DFT results

r2SCAN+U shifted to the HSE06 gap gives Ba₂TiVO₆ (I4/mmm, No. 139) a refractive index at 589 nm (across c) of 2.40 and a refractive index at 589 nm (along c) of 2.49. r2SCAN+U shifted to the HSE06 gap predicts that BaMnO₂Br (Cmcm, No. 63) has a refractive index at 589 nm (along a) of 1.89, a refractive index at 589 nm (along b) of 1.77 and a refractive index at 589 nm (along c) of 1.95. r2SCAN+rVV10 shifted to the HSE06 gap gives PuHCl₃ (P1̄, No. 2) a refractive index at 589 nm (at 18° from b) of 1.82, a refractive index at 589 nm (at 30° from a) of 1.83 and a refractive index at 589 nm (at 14° from c) of 1.88. r2SCAN shifted to the HSE06 gap with spin–orbit coupling gives LiCaNpO₅ (C2/c, No. 15) a refractive index at 589 nm (along b) of 2.07, a refractive index at 589 nm (at 56° from a) of 2.08 and a refractive index at 589 nm (at 31° from c) of 2.12. r2SCAN+rVV10 shifted to the HSE06 gap gives K₂LaSbTe₄ (P2/m, No. 10) a refractive index at 589 nm (nearly perpendicular to the ab plane) of 3.21, a refractive index at 589 nm (at 4° from a) of 4.06 and a refractive index at 589 nm (along b) of 4.32. r2SCAN shifted to the HSE06 gap predicts that Na₃Rh₃PuS₈ (R3̄m, No. 166) has a refractive index at 589 nm (across c) of 3.54 and a refractive index at 589 nm (along c) of 2.88. r2SCAN+rVV10 shifted to the HSE06 gap gives C₈H₁₂BrN₃O₃S (P2₁, No. 4) a refractive index at 589 nm (at 51° from c) of 1.66, a refractive index at 589 nm (along b) of 1.83 and a refractive index at 589 nm (at 37° from a) of 1.91. Experimentally, TiO2 (rutile, P42/mnm) has a refractive index of 2.836 (at 690.7 nm, along c). Experimentally, TiO2 (tetragonal) has a refractive index of 2.584 (single crystal, at 633 nm, in the basal plane). r2SCAN shifted to the HSE06 gap gives hollandite TiO₂ (I4/m, No. 87) a refractive index at 589 nm (across c) of 2.17 and a refractive index at 589 nm (along c) of 2.39. r2SCAN+rVV10 shifted to the HSE06 gap gives BSe (Fmm2, No. 42) a refractive index at 589 nm (along a) of 2.77, a refractive index at 589 nm (along b) of 2.32 and a refractive index at 589 nm (along c) of 2.77. r2SCAN+U shifted to the HSE06 gap gives NiFe₂(PO₄)₂ (P2₁, No. 4) a refractive index at 589 nm (at 37° from a) of 1.75, a refractive index at 589 nm (at 36° from c) of 1.79 and a refractive index at 589 nm (along b) of 1.79. r2SCAN shifted to the HSE06 gap predicts that Li₃Nd₂PmSe₆ (C2/m, No. 12) has a refractive index at 589 nm (perpendicular to the ab plane) of 2.61, a refractive index at 589 nm (along a) of 2.75 and a refractive index at 589 nm (along b) of 2.75. r2SCAN shifted to the HSE06 gap with spin–orbit coupling gives BiRh(SeO₃)₃ (P2₁2₁2₁, No. 19) a refractive index at 589 nm (along a) of 2.13, a refractive index at 589 nm (along b) of 2.17 and a refractive index at 589 nm (along c) of 2.12. r2SCAN+rVV10 shifted to the HSE06 gap predicts that BaAgScSe₃ (Cmcm, No. 63) has a refractive index at 589 nm (along a) of 3.06, a refractive index at 589 nm (along b) of 2.88 and a refractive index at 589 nm (along c) of 3.07. r2SCAN+rVV10 shifted to the HSE06 gap gives Rb2PtS2 (Cmc21) a refractive index at 589 nm (along a) of 2.70, a refractive index at 589 nm (along b) of 2.13 and a refractive index at 589 nm (along c) of 2.22. r2SCAN+rVV10 shifted to the HSE06 gap predicts that InPuSnBr₆ (P3̄1c, No. 163) has a refractive index at 589 nm (across c) of 2.12 and a refractive index at 589 nm (along c) of 2.06. r2SCAN shifted to the HSE06 gap gives EuHf(AsO₄)₂ (C2, No. 5) a refractive index at 589 nm (along a) of 1.92, a refractive index at 589 nm (along b) of 2.03 and a refractive index at 589 nm (along c) of 2.11.